DFT (r2SCAN) gives trigonal Pd2GaAl2 in P-3m1 a bare plasma frequency ω_pl of 5.96 eV, a root-mean-square Fermi velocity of 9.86 ×10⁵ m/s, a resistivity–mean free path product (ρλ) of 14.3 ×10⁻¹⁶ Ω m², a minimum plasma frequency of 4.72 eV, a highest plasma frequency ω_p in any direction of 6.49 eV and a best-axis ρλ of 12.2 ×10⁻¹⁶ Ω m².
DFT (r2SCAN) gives orthorhombic Fe2IrSi in Immm a bare plasma frequency ω_pl of 5.31 eV, a root-mean-square Fermi velocity of 5.64 ×10⁵ m/s, a resistivity–mean free path product (ρλ) of 11.0 ×10⁻¹⁶ Ω m², a minimum plasma frequency of 4.30 eV, a highest plasma frequency ω_p in any direction of 6.20 eV and a best-axis ρλ of 8.06 ×10⁻¹⁶ Ω m².
DFT (r2SCAN) predicts that monoclinic Ba2Pt6SnAs in C2/m has a bare plasma frequency ω_pl of 3.18 eV, a root-mean-square Fermi velocity of 5.36 ×10⁵ m/s, a resistivity–mean free path product (ρλ) of 27.7 ×10⁻¹⁶ Ω m², a minimum plasma frequency of 2.42 eV, a highest plasma frequency ω_p in any direction of 3.57 eV and a best-axis ρλ of 22.2 ×10⁻¹⁶ Ω m².
DFT (r2SCAN) predicts that Sr3Zn2Ge3 in Cmcm has a bare plasma frequency ω_pl of 0.96 eV, a root-mean-square Fermi velocity of 4.49 ×10⁵ m/s, a resistivity–mean free path product (ρλ) of 276 ×10⁻¹⁶ Ω m², a minimum plasma frequency of 0.60 eV, a highest plasma frequency ω_p in any direction of 1.35 eV and a best-axis ρλ of 155 ×10⁻¹⁶ Ω m².
r2SCAN+rVV10 predicts that La6As3P2Te in C2/m has a bare plasma frequency ω_pl of 2.70 eV, a root-mean-square Fermi velocity of 6.23 ×10⁵ m/s, a resistivity–mean free path product (ρλ) of 42.9 ×10⁻¹⁶ Ω m², a minimum plasma frequency of 2.42 eV, a highest plasma frequency ω_p in any direction of 2.91 eV and a best-axis ρλ of 37.4 ×10⁻¹⁶ Ω m².
DFT (r2SCAN) gives tetragonal NiPdPtZn in I-4m2 a bare plasma frequency ω_pl of 5.55 eV, a root-mean-square Fermi velocity of 4.75 ×10⁵ m/s, a resistivity–mean free path product (ρλ) of 11.2 ×10⁻¹⁶ Ω m², a minimum plasma frequency of 5.25 eV, a highest plasma frequency ω_p in any direction of 6.10 eV and a best-axis ρλ of 11.1 ×10⁻¹⁶ Ω m².
DFT (r2SCAN) gives rhombohedral Mg2B in R3m a bare plasma frequency ω_pl of 5.92 eV, a root-mean-square Fermi velocity of 8.60 ×10⁵ m/s, a resistivity–mean free path product (ρλ) of 13.1 ×10⁻¹⁶ Ω m², a minimum plasma frequency of 5.13 eV, a highest plasma frequency ω_p in any direction of 6.28 eV and a best-axis ρλ of 12.0 ×10⁻¹⁶ Ω m².
DFT (r2SCAN) predicts that trigonal Hf4As3P in P-3m1 has a bare plasma frequency ω_pl of 3.04 eV, a root-mean-square Fermi velocity of 5.16 ×10⁵ m/s, a resistivity–mean free path product (ρλ) of 30.1 ×10⁻¹⁶ Ω m², a minimum plasma frequency of 2.29 eV, a highest plasma frequency ω_p in any direction of 3.35 eV and a best-axis ρλ of 25.1 ×10⁻¹⁶ Ω m².
DFT (r2SCAN) predicts that monoclinic Ca8CuAu2 in Cm has a bare plasma frequency ω_pl of 2.47 eV, a root-mean-square Fermi velocity of 3.06 ×10⁵ m/s, a resistivity–mean free path product (ρλ) of 26.9 ×10⁻¹⁶ Ω m², a minimum plasma frequency of 2.33 eV, a highest plasma frequency ω_p in any direction of 2.63 eV and a best-axis ρλ of 24.4 ×10⁻¹⁶ Ω m².
r2SCAN+U+rVV10 predicts that monoclinic MnAu2Br6 in C2/c has a bare plasma frequency ω_pl of 1.47 eV, a root-mean-square Fermi velocity of 2.12 ×10⁵ m/s, a resistivity–mean free path product (ρλ) of 52.5 ×10⁻¹⁶ Ω m², a minimum plasma frequency of 0.34 eV, a highest plasma frequency ω_p in any direction of 2.31 eV and a best-axis ρλ of 22.0 ×10⁻¹⁶ Ω m².
DFT (r2SCAN) gives tetragonal Ni6GeAs in P4/mmm a bare plasma frequency ω_pl of 2.93 eV, a root-mean-square Fermi velocity of 2.74 ×10⁵ m/s, a resistivity–mean free path product (ρλ) of 16.8 ×10⁻¹⁶ Ω m², a minimum plasma frequency of 2.63 eV, a highest plasma frequency ω_p in any direction of 3.07 eV and a best-axis ρλ of 15.2 ×10⁻¹⁶ Ω m².
DFT (r2SCAN) predicts that tetragonal Hf2Rh2Cu2InAl in P-4m2 has a bare plasma frequency ω_pl of 4.14 eV, a root-mean-square Fermi velocity of 4.33 ×10⁵ m/s, a resistivity–mean free path product (ρλ) of 12.7 ×10⁻¹⁶ Ω m², a minimum plasma frequency of 4.13 eV, a highest plasma frequency ω_p in any direction of 4.17 eV and a best-axis ρλ of 12.6 ×10⁻¹⁶ Ω m².
DFT (r2SCAN) gives tetragonal Fe2AuAl3 in P4/mmm a bare plasma frequency ω_pl of 3.44 eV, a root-mean-square Fermi velocity of 3.57 ×10⁵ m/s, a resistivity–mean free path product (ρλ) of 16.2 ×10⁻¹⁶ Ω m², a minimum plasma frequency of 2.03 eV, a highest plasma frequency ω_p in any direction of 3.96 eV and a best-axis ρλ of 12.1 ×10⁻¹⁶ Ω m².
r2SCAN+rVV10 gives rock-salt samarium bismuthide a bare plasma frequency ω_pl of 2.37 eV, a root-mean-square Fermi velocity of 7.62 ×10⁵ m/s and a resistivity–mean free path product (ρλ) of 67.9 ×10⁻¹⁶ Ω m².
DFT (r2SCAN) gives tetragonal Hf2ZrRh3 in P4/mmm a bare plasma frequency ω_pl of 4.49 eV, a root-mean-square Fermi velocity of 4.10 ×10⁵ m/s, a resistivity–mean free path product (ρλ) of 11.1 ×10⁻¹⁶ Ω m², a minimum plasma frequency of 3.26 eV, a highest plasma frequency ω_p in any direction of 5.00 eV and a best-axis ρλ of 9.42 ×10⁻¹⁶ Ω m².
DFT (r2SCAN) gives ZrPdAg in P63/mmc a bare plasma frequency ω_pl of 4.70 eV, a root-mean-square Fermi velocity of 4.94 ×10⁵ m/s, a resistivity–mean free path product (ρλ) of 12.0 ×10⁻¹⁶ Ω m², a minimum plasma frequency of 3.81 eV, a highest plasma frequency ω_p in any direction of 6.11 eV and a best-axis ρλ of 7.39 ×10⁻¹⁶ Ω m².